Within r²SCAN+U, Sr$_3$Ti$_2$NbO$_9$ in P-3m1 is found to have a principal EFG component V$_{zz}$ at the Ti site of 0.08 ×10²¹ V/m², an EFG asymmetry parameter η at the Ti site of 0.00, an unsigned quadrupole coupling constant (QCC) of Ti of 0.472 MHz, a highest-frequency Ti NQR line of 0.101 MHz, a principal EFG component V$_{zz}$ at the Nb site of -0.32 ×10²¹ V/m² and an EFG asymmetry parameter η at the Nb site of 0.00.

Within r²SCAN+rVV10, Ca2Sn2Bi3 in C2/m is found to have a principal EFG component V$_{zz}$ at the Ca site of 0.67 ×10²¹ V/m², an EFG asymmetry parameter η at the Ca site of 0.51, an unsigned quadrupole coupling constant (QCC) of Ca of 0.660 MHz, a highest-frequency Ca NQR line of 0.138 MHz, a principal EFG component V$_{zz}$ at the Sn site of 13.4 ×10²¹ V/m² and an EFG asymmetry parameter η at the Sn site of 0.49.